Computed values

Task: estimate the r2SCAN result for BaSc$_{2}$F$_{8}$ (C2/m).
Answer: square root of the per-axis mean-square displacement (MSD) of Ba at 0 K 0.036 angstrom, square root of the per-axis mean-square displacement (MSD) of Sc at 0 K 0.041 angstrom and square root of the per-axis mean-square displacement (MSD) of F at 0 K 0.061 angstrom

Task: estimate the r2SCAN result for Tm3PbC (Pm-3m).
Answer: square root of the per-axis mean-square displacement (MSD) of Tm at 0 K 0.033 angstrom, square root of the per-axis mean-square displacement (MSD) of Pb at 0 K 0.033 angstrom and square root of the per-axis mean-square displacement (MSD) of C at 0 K 0.056 angstrom